Calculated properties

According to r²SCAN, Al-doped GaN (P63mc, 1.39% of Ga sites substituted, 6.1×10²⁰ cm⁻³) (periodic neutral impurities, r2SCAN lattice of the undoped host, spin-orbit coupling neglected) (remark: not checked against measurements) has a conduction band velocity normalized to the undoped band's at the level one electron per dopant would reach (corrected for the dopant array's band folding) of 1, a retained spectral weight (unfolded conduction band, at the level for 1 electron/dopant) of 100 %, an Al character of the conduction band at the Fermi level corresponding to one electron per dopant of 0.2 % and a host CB weight on the substitution site before doping (at E_F for one electron per dopant) of 0.5 %.
At the r²SCAN level, SrTiO3 in the cubic Pm-3m structure with 3.7% of the Ti atoms replaced by Nb (6.2×10²⁰ cm⁻³) (periodic neutral impurities, r2SCAN lattice of the undoped host, spin-orbit coupling neglected) (remark: not checked against measurements; forms that distort the whole host were lower) shows a folding-corrected band slope dE/dk at the Fermi surface relative to the undoped band's of 1.02, a spectral weight of the unfolded band at the Fermi surface of 95 %, a Nb contribution to the band at the Fermi level of 3.9 % and a site-projected band weight at the Fermi surface (replaced atom, before doping) of 3.6 %.
According to HSE06 on r2SCAN geometries, CdTe (F-43m) with As replacing 3.12% of the Te atoms (4.5×10²⁰ cm⁻³) (periodically repeated neutral impurity, at the pure host's r2SCAN+rVV10 lattice constants, SOC not included) (remark: not checked against measurements) has a folding-corrected band slope dE/dk at the Fermi surface relative to the undoped band's of 0.99, a spectral weight of the unfolded band at the Fermi surface of 87 %, an As contribution to the band at the Fermi level of 7.0 % and a site-projected band weight at the Fermi surface (replaced atom, before doping) of 2.7 %.
According to HSE06 on r2SCAN geometries, Zn2SnO4 (P4122) with Ge on 6.25% of the Zn sites (1.5×10²¹ cm⁻³) (periodic array of neutral dopants, site beside 4 O, at the undoped r2SCAN lattice, site symmetry 2, no spin-orbit coupling) (remark: not checked against measurements; another form is close in energy, and other methods may prefer it) has a conduction band velocity normalized to the undoped band's at the level one electron per dopant would reach (corrected for the dopant array's band folding) of 0.89, a retained spectral weight (unfolded conduction band, at the level for 1 electron/dopant) of 79 %, a Ge character of the conduction band at the Fermi level corresponding to one electron per dopant of 3.6 % and a host CB weight on the substitution site before doping (at E_F for one electron per dopant) of 1.9 %.